Computed values

monoclinic ZrO2 in P21/c, Mg on Zr's site, charge -1, spin 1/2, about C1 symmetry, nucleus: Zr with 7 O at 2.03 to 2.25 Å, 2.2 Å from the atom with the most spin by hybrid DFT (HSE06) (remark: this charge is never the stable one; the isotropic part is numerically unsure by about 3 MHz; the isotropic part lacks core polarization) -> smallest-magnitude principal value of the ⁹¹Zr hyperfine tensor 11.1 MHz, ⁹¹Zr principal hyperfine coupling constant of intermediate magnitude 11.5 MHz, A(⁹¹Zr) principal value (largest in magnitude) 13.4 MHz